| Formula | Case | Method | Remark | log10 of the net rate per site in s⁻¹ at 150 °C, ignoring competing reactions | log10 of the net rate per site in s⁻¹ at 250 °C, ignoring competing reactions | log10 of the net rate per site in s⁻¹ at 350 °C, ignoring competing reactions |
|---|---|---|---|---|---|---|
| amorphous Si₃N₄ with surface densities of 4.3 NH₂ and 4.3 NH per nm² | reaction N-H* + Hf(NMe2)4 → N-Hf(NMe2)3* + HNMe2 (Hf(NMe2)4 = tetrakis(dimethylamido)hafnium) at a full inhibitor layer of acetic acid (bound by AcOH + NH2* → C2H3O2* + NH3; 4.3 per nm²), less one molecule per cell,, 1.16 nm² supercell, gas pressure 10 Pa | transition-state theory on ωB97M-V//r²SCAN+rVV10 | not checked against measurements; its edge-sharing tetrahedra may be unusually reactive; one patch of a glass that a learned potential made; the slab has a lower form; with estimated vibrations | -5.2 | -5.2 | -5.1 |